Computed values

near-interface C_O plus H in an a-HfO$_{2}$/a-InGaZnO$_{4}$ stack, 0.9 angstroms inside the InGaZnO$_{4}$ (amorphous) from interface 1 / r2SCAN (remark: one site in one model; includes a wider rearrangement of the stack; its depth differs with its charge; an unsure charge correction; not checked against measurements) / H binding energy relative to interstitial H 5.8 Å into a-InGaZnO$_{4}$, positive if bound, E$_{F}$ at midgap of a-InGaZnO$_{4}$ -0.48 eV